silicon, Bi_Si-H_i, charge 0, C3v symmetry, local vibrational mode: the 2nd highest of 2, a bend or wag of H across its bond to Si, 2-fold degenerate | PBEsol at r2SCAN's lattice | harmonic wavenumber for a supercell of 64 lattice sites with single-k-point sampling: 752 cm^-1
hydroxylated monoclinic HfO2(-111), with 2.3 terminal OH and 2.3 bridging OH per nm², band of the bend of OH bonded to two Hf (the 3rd highest in wavenumber of 4 such; one mode per cell) at the reacting site after the step O-H* + Hf(OMe)4 → O-Hf(OMe)3* + MeOH, 1.3 nm² cell | rev-vdW-DF2 (remark: such values missed their lab check in r2SCAN+rVV10; the product may have lower forms) | ν̃_harm: 853 cm^-1
surface-hydroxylated α-Al2O3(0001) with bridge-bonded OH at an areal density of 15.3 nm⁻², band of the O-H stretch of OH bonded to two Al (the higher in wavenumber of 2 such; 3 modes per cell) at the reacting site before the step O-H* + MoCl5 → O-MoCl4* + HCl, supercell cross-section 1.4 nm² | r2SCAN+rVV10 (remark: such values missed their lab check in r2SCAN+rVV10) | intensity-weighted mean harmonic frequency: 3864 cm^-1 | Morse estimate of the anharmonic vibrational wave number: 3677 cm^-1 | harmonic band position after H → D exchange: 2813 cm^-1
hydroxylated α-cristobalite SiO2(101) (single silanols, 4.9 OH/nm²), band of the Mo-O stretch of O bonded to Mo and Si (mixed with the Si-O stretch of O bonded to Mo and Si; one mode per cell) at the reacting site before the step O-MoCl4* + H2O + H2O → O-MoCl3(OH)* + HCl + H2O (earlier: MoCl5 binds at O-H and loses Cl as HCl), supercell cross-section 1.6 nm² | rev-vdW-DF2 (remark: such values missed their lab check in r2SCAN+rVV10) | ν̃_harm: 921 cm^-1
α-SnO (P4/nmm), Y on Sn's site next to interstitial H, charge 0, C4v symmetry, local vibrational mode: the highest of 2, mainly a stretch of Y-H | HSE06 at r2SCAN's lattice | ν_harm: 1359 cm^-1
diamond-cubic Ge (Fd-3m), vacancy of Ge next to interstitial H, at the measured lattice, charge -3, C3v symmetry, local vibrational mode: the highest of 2, mainly a stretch of Ge-H | DFT (r2SCAN) (remark: the cell may be too small) | ν_harm: 2017 cm^-1 | harmonic wavenumber for a supercell of 64 lattice sites with single-k-point sampling: 1923 cm^-1 | harmonic wavenumber with deuterium substituted for the hydrogen atom of the defect: 1435 cm^-1
β-Si3N4(10-10) with 4.5 NH2 and 4.5 NH per nm², band of the rock of NH2 bonded to Si (6 modes per cell), 1.3 nm² cell | DFT (PBEsol) (remark: such values missed their lab check in r2SCAN+rVV10) | intensity-weighted mean harmonic frequency: 932 cm^-1
gaseous Mg(SH), name: (sulfanyl)magnesium | ωB97X-D3(BJ) | vibrational wavenumber in the harmonic approximation (mode 1 out of 3, lowest first): 430 cm^-1 | vibrational wavenumber in the harmonic approximation (mode 2 out of 3, lowest first): 499 cm^-1 | vibrational wavenumber in the harmonic approximation (mode 3 out of 3, lowest first): 2733 cm^-1
monoclinic IGZO (No. 10), Si_Ga-Si_Ga, Ga and Zn ordered in rows, charge +2, Ci but nearly C2h symmetry, local vibrational mode: the 3rd highest of 8 | HSE06 at r2SCAN's lattice (remark: its lab check passed, but had no case like this) | ν_harm: 863 cm^-1
4H-silicon carbide (No. 186), P_Si-C_i, 4H polytype, charge -1, C1 but nearly Cs symmetry, local vibrational mode: the 2nd highest of 3, shared by the defect's C and P | HSE06 at r2SCAN's lattice | ν_harm: 1062 cm^-1